Simulation summary

| Formula | System | Method | Remark | Result |
|---|---|---|---|---|
| amorphous In-Zn-O with In:Zn = 1:5 | O atom (bonded to 2 In and 3 Zn; 3.03 Å from the defect) at interstitial H (charge -1; as H on metal; nearest metals In at 1.8 Å, Zn at 2.7 Å, In at 2.8 Å, Zn at 2.9 Å and Zn at 2.9 Å) | LAK on r²SCAN geometries | such values missed their lab check; a learned potential made the glass; usually not the lowest form at this charge; includes a lasting rearrangement of the glass | quadrupole coupling C_Q of ¹⁷O -1.26 MHz |
| amorphous Ga-Zn oxide (Ga:Zn = 1:2) | O atom (bonded to 1 Ga and 3 Zn at 1.81 to 2.10 Å), defect-free, quenched sample 3 | r²SCAN with semicore states | such values missed their lab check; a learned potential made the glass | quadrupole coupling C_Q of ¹⁷O 3.34 MHz |
| In-Ga-Zn oxide (amorphous, 10:1:1 metal atomic ratio) | O atom (bonded to 4 In at 2.09 to 2.28 Å), defect-free, melt-quenched sample 7 | r²SCAN with semicore states | such values missed their lab check; a learned potential made the glass | quadrupole coupling C_Q of ¹⁷O 2.30 MHz |
| In-Ga-Zn oxide (amorphous, 1:3:6 metal atomic ratio) | O atom (bonded to 1 Ga and 2 Zn at 1.81 to 1.95 Å), defect-free, melt-quenched sample 6 | LAK on r²SCAN geometries | such values missed their lab check; a learned potential made the glass | quadrupole coupling C_Q of ¹⁷O 4.55 MHz |
| amorphous Ga-Zn oxide (Ga:Zn = 5:1) | O atom (bonded to 3 Ga; 3.19 Å from the defect) at an O vacancy holding one H (charge -1; as H on metal; the missing O was bonded to 3 Ga; nearest metals Ga at 1.6 Å, Ga at 1.7 Å, Ga at 2.2 Å, Ga at 3.2 Å and Ga at 3.3 Å) | HSE06 on r²SCAN geometries | such values missed their lab check; a learned potential made the glass; metals trap two of the electrons | quadrupole coupling C_Q of ¹⁷O 5.75 MHz |
| amorphous In-Ga-O with In:Ga = 1:5 | O atom (bonded to 1 In and 2 Ga; 2.64 Å from the defect) at an O vacancy with one H 2.8 Å away (charge -1; as H on metal; the missing O was bonded to 3 Ga; the metals nearest to the vacant site are Ga at 1.5 Å, Ga at 1.7 Å, Ga at 2.2 Å, Ga at 3.2 Å and Ga at 3.3 Å) | LAK on r²SCAN geometries | such values missed their lab check; a learned potential made the glass; metals trap two of the electrons, and in HSE06 such forms are almost never as stable as charge +1 | quadrupole coupling C_Q of ¹⁷O 4.23 MHz |
| In-Ga-Zn oxide (amorphous, 1:1:2 metal atomic ratio) | O atom (bonded to 2 Ga and 1 Zn; 2.43 Å from the defect) at interstitial H (charge -1; as H on metal; nearest metals Zn at 1.6 Å, Ga at 1.7 Å, Ga at 3.5 Å, In at 3.5 Å and In at 3.6 Å) | r2SCAN | such values missed their lab check; a learned potential made the glass; usually not the lowest form at this charge | quadrupole coupling C_Q of ¹⁷O 5.49 MHz; field-gradient asymmetry η 0.52 |
| amorphous In-Zn oxide (In:Zn = 2:1) | O atom (bonded to 1 In and 3 Zn; 2.98 Å from the defect) at an O vacancy holding one H (charge -1; as H on metal; the missing O was bonded to 2 In and 1 Zn; nearest metals In at 1.4 Å, In at 2.0 Å, Zn at 3.1 Å, Zn at 3.2 Å and In at 3.7 Å) | LAK on r²SCAN geometries | such values missed their lab check; a learned potential made the glass; metals trap two of the electrons, and in HSE06 such forms are almost never as stable as charge +1; includes a lasting rearrangement of the glass | quadrupole coupling C_Q of ¹⁷O -3.00 MHz |
| In-Ga-Zn oxide (amorphous, 3:1:1 metal atomic ratio) | O atom (bonded to 3 In and 1 Zn; 3.35 Å from the defect) at an O vacancy (charge 0; the missing O was bonded to 4 In; nearest metals In at 1.8 Å, In at 1.9 Å, In at 2.3 Å, In at 2.8 Å and Zn at 3.8 Å) | HSE06 on r²SCAN geometries | such values missed their lab check; a learned potential made the glass; the structure isn't a minimum in HSE06; includes a lasting rearrangement of the glass | quadrupole coupling C_Q of ¹⁷O -2.09 MHz |
| amorphous In-Ga oxide (In:Ga = 1:2) | O atom (bonded to 1 In and 2 Ga; 2.95 Å from the defect) at interstitial H (charge -1; as H on metal; nearest metals Ga at 1.5 Å, Ga at 1.9 Å, Ga at 2.8 Å, In at 3.0 Å and Ga at 3.1 Å) | HSE06 on r²SCAN geometries | such values missed their lab check; a learned potential made the glass; usually not the lowest form at this charge | quadrupole coupling C_Q of ¹⁷O 5.56 MHz |
| amorphous In-Zn-O with In:Zn = 5:1 | O atom (bonded to 4 In; to 3 In without the defect; 3.19 Å from the defect) at an O vacancy holding two H (charge 0; as two H on metals; the missing O was bonded to 3 In; nearest metals In at 1.8 Å, In at 2.3 Å, In at 2.4 Å, In at 3.1 Å and In at 3.3 Å) | HSE06 on r²SCAN geometries | such values missed their lab check; a learned potential made the glass | quadrupole coupling C_Q of ¹⁷O 2.75 MHz |
| In-Ga-Zn oxide (amorphous, 3:2:1 metal atomic ratio) | O atom (bonded to 3 In and 1 Ga; 3.13 Å from the defect) at interstitial H (charge -1; as H on metal; nearest metals In at 1.8 Å, Ga at 2.0 Å, Zn at 2.0 Å, Ga at 2.8 Å and Ga at 3.1 Å) | HSE06 on r²SCAN geometries | such values missed their lab check; a learned potential made the glass; usually not the lowest form at this charge | quadrupole coupling C_Q of ¹⁷O -1.68 MHz |
| In-Ga-Zn oxide (amorphous, 2:3:1 metal atomic ratio) | O atom (bonded to 1 In and 2 Ga at 1.84 to 2.13 Å), defect-free, melt-quenched sample 6 | r²SCAN with semicore states | such values missed their lab check; a learned potential made the glass | quadrupole coupling C_Q of ¹⁷O 6.29 MHz |
| amorphous In-Ga-O with In:Ga = 1:1 | O atom (bonded to 2 In and 1 Ga at 1.88 to 2.08 Å), defect-free, melt-quenched sample 8 | r²SCAN with semicore states | such values missed their lab check; a learned potential made the glass | quadrupole coupling C_Q of ¹⁷O 5.70 MHz |
| amorphous In-Ga-Zn oxide (In:Ga:Zn = 4:1:1) | O atom (bonded to 3 In and 1 Zn; 2.77 Å from the defect) at an O vacancy (charge +2; the missing O was bonded to 2 In, 1 Ga and 1 Zn; nearest metals Zn at 2.2 Å, Ga at 2.3 Å, In at 2.5 Å, In at 2.5 Å and Ga at 3.2 Å) | HSE06 on r²SCAN geometries | such values missed their lab check; a learned potential made the glass; includes a lasting rearrangement of the glass | quadrupole coupling C_Q of ¹⁷O 3.71 MHz |
| In-Ga-Zn oxide (amorphous, 2:1:3 metal atomic ratio) | O atom (bonded to 1 In and 3 Zn; 3.90 Å from the defect) at an O vacancy holding one H (charge +1; as H on metal; the missing O was bonded to 1 In and 2 Zn; nearest metals Zn at 1.8 Å, In at 2.0 Å, Zn at 2.6 Å, Zn at 3.4 Å and Zn at 3.4 Å) | r2SCAN | such values missed their lab check; a learned potential made the glass | quadrupole coupling C_Q of ¹⁷O -2.89 MHz; field-gradient asymmetry η 0.83 |